Crystal & Space group & Method & Interband ε2 (0.5 eV) & Interband ε2 (0.75 eV) & Interband ε2 (1 eV) & Interband ε2 (1.25 eV) & Interband ε2 (1.5 eV) & Interband ε2 (2 eV) \\
\hline
HfGe & Fm-3m & r2SCAN & 40 & 34 & 26 & 22 & 21 & 18 \\